Calculated properties

[r2SCAN ΔSCF on r2SCAN+rVV10 geometries] clean (0001) surface of cobalt, surface Co atom (bonded to 9 Co, and to F of the adsorbate; 0.2 Å above the adsorbate-free surface's top heavy atom; one of 6 alike) beside reacted MoF6 (split into F5Mo (on Co) and F (on Co)), coverage 1.19 per nm² (remark: its lab check passed, but had no case like this; its calibration, in a metal, may not carry over; other products may be lower; about the mean of a spin-split line): Co 2p3/2 core-electron binding energy (CEBE) from E_F on a scale anchored to one measured line = 778.24 eV
[RPBE ΔSCF on r2SCAN+rVV10 geometries] bare CoSi2(111), ending in a Si-Co-Si trilayer, surface Co atom (bonded to 7 Si, and to I of the adsorbate; 0.5 Å below the adsorbate-free surface's top heavy atom) beside reacted HI (split into I (on Co and Si) and H (on Co)), coverage 0.91 per nm² (remark: its lab check passed, but had no case like this; its calibration, in a metal, may not carry over; other products may be lower): Co 2p3/2 core-electron binding energy (CEBE) from E_F on a scale anchored to one measured line = 778.32 eV
[PBEsol ΔSCF on r2SCAN+rVV10 geometries] clean (110) surface of molybdenum, Co atom (in C6H5CoO; bonded to 6 C, and to 2 Mo of the surface) of the adsorbed product of the step CoCp(CO)2 → Co(C5H5)(CO)* + CO*, coverage 0.89 per nm² (remark: its lab check passed, but had no case like this; its calibration, in a metal, may not carry over; the product may have lower forms; less sure for a transition metal in a compound): Co 2p3/2 core-electron binding energy (CEBE) from E_F on a scale anchored to one measured line = 778.89 eV
[PBEsol ΔSCF on r2SCAN+rVV10 geometries] α-cristobalite SiO2(101) slab with single (Q3) silanols at a coverage of 4.9 nm⁻², Co atom (in a molecule with no bond to the surface; bonded to 7 C) of intact adsorbed CoCp(CO)2, coverage 0.61 per nm² (remark: its lab check passed, but had no case like this; its calibration, in a metal, may not carry over; less sure for a transition metal in a compound): Co 2p3/2 binding energy (referenced to the vacuum level of the adsorbate-free surface, calibrated to one measured line) = 786.79 eV
[PBEsol ΔSCF on r2SCAN+rVV10 geometries] clean Si(100)-p(2×2) surface with asymmetric dimers, Co atom (bonded to 6 C, and to Si of the surface) of intact adsorbed CoCp(CO)2, coverage 0.85 per nm² (remark: its lab check passed, but had no case like this; partly dissociated, with a bond stretched by over 18%; its calibration, in a metal, may not carry over; less sure, as electrons probably drifted into a level that the hole pulls down; less sure for a transition metal in a compound): Co 2p3/2 binding energy (referenced to the vacuum level of the adsorbate-free surface, calibrated to one measured line) = 785.98 eV
[r2SCAN ΔSCF on r2SCAN+rVV10 geometries] clean (110) surface of RuAl, Co atom (in C2CoNO3; bonded to 2 C and N, and to 2 Al of the surface) of reacted Co(CO)3(NO) (split into C2CoNO3 (on Al and Ru) and CO (on Ru)), coverage 1.00 per nm² (remark: its lab check passed, but had no case like this; its calibration, in a metal, may not carry over; other products may be lower; less sure for a transition metal in a compound): Co 2p3/2 core-electron binding energy (CEBE) from E_F on a scale anchored to one measured line = 778.70 eV
[PBEsol ΔSCF on r2SCAN+rVV10 geometries] gaseous dicobalt hexacarbonyl tert-butylacetylene (CCTBA), Co atom (bonded to 5 C and Co; one of 2 alike), isolated molecule (remark: its calibration, in a metal, may not carry over; less sure for a transition metal in a compound): Co 2p3/2 BE (vs. E_vac, one-point calibration to experiment) = 786.84 eV
[RPBE ΔSCF on r2SCAN+rVV10 geometries] Ir(111)-(2×2) with 0.25 ML of O in fcc sites, Co atom (bonded to 7 C, and to 2 Ir of the surface) of intact adsorbed CoCp(CO)2, coverage 0.98 per nm² (remark: its lab check passed, but had no case like this; partly dissociated, with a bond stretched by over 18%; its calibration, in a metal, may not carry over; at best metastable, as a reacted form is lower; a bond of the surface opens; less sure for a transition metal in a compound): Co 2p3/2 core-electron binding energy (CEBE) from E_F on a scale anchored to one measured line = 778.74 eV
[PBEsol ΔSCF on r2SCAN+rVV10 geometries] clean (111) surface of rhodium, Co atom (bonded to 5 C; one of 2 alike) of intact adsorbed dicobalt hexacarbonyl tert-butylacetylene, coverage 1.01 per nm² (remark: its lab check passed, but had no case like this; its calibration, in a metal, may not carry over; at best metastable, as a reacted form is lower; less sure for a transition metal in a compound): Co 2p3/2 core-electron binding energy (CEBE) from E_F on a scale anchored to one measured line = 779.57 eV
[PBEsol ΔSCF on r2SCAN+rVV10 geometries] bare TiSi2 (001) substrate (C54 phase), Co atom (in C5H5Co; bonded to 5 C, and to 2 Si and 2 Ti of the surface) of reacted CoCp(CO)2 (split into C5H5Co (on Si and Ti), CO (on Ti) and CO (on Si and Ti)), coverage 0.64 per nm² (remark: its lab check passed, but had no case like this; the thin slab distorts; the surface is metastable, as it has a lower form; its calibration, in a metal, may not carry over; other products may be lower; less sure for a transition metal in a compound): Co 2p3/2 core-electron binding energy (CEBE) from E_F on a scale anchored to one measured line = 778.58 eV
[RPBE ΔSCF on r2SCAN+rVV10 geometries] gaseous tricarbonyl(nitrosyl)cobalt (Co(CO)3(NO)), Co atom (bonded to N and 3 C), isolated molecule (remark: its calibration, in a metal, may not carry over; less sure for a transition metal in a compound): Co 2p3/2 BE (vs. E_vac, one-point calibration to experiment) = 787.58 eV